Computed values

Crystal & Symmetry & Functional & Result \\
\hline
AlCu$_4$Ga$_3$Sr$_2$ & P$\bar{4}$m2 & r2SCAN & distance between the nearest copper and gallium atoms 2.46 Å; distance between the nearest copper and aluminum atoms 2.52 Å; distance between the nearest strontium and copper atoms 3.28 Å \\
B$_2$CaLaPd$_2$Pt$_6$ & P6/mmm & r2SCAN & distance between the nearest platinum and boron atoms 2.18 Å; distance between the nearest palladium and platinum atoms 2.78 Å; distance between the nearest calcium and platinum atoms 3.12 Å; distance between the nearest lanthanum and palladium atoms 3.15 Å \\